Simulation summary

PBEsol gives Mg<sub>3</sub>Sn<sub>2</sub>O<sub>5</sub> [I4/mmm] (remark: without LO-TO splitting) a top optical phonon of 602 cm-1.
MACE-MPA-0 (machine-learned potential) gives CoIrSi4 [P4/mmm] (remark: without LO-TO splitting) a top optical phonon of 356 cm-1.
PET-OMat-S (machine-learned potential) predicts that TiNbRh<sub>4</sub>Al<sub>2</sub> [Pmm2] (remark: without LO-TO splitting) has a top optical phonon of 354 cm-1.
PET-OMAD-S+D3(BJ) (machine-learned potential) gives ordered Mg<sub>0.75</sub>Zn<sub>0.25</sub>S [Pm-3m] (remark: without LO-TO splitting) a top optical phonon of 339 cm-1.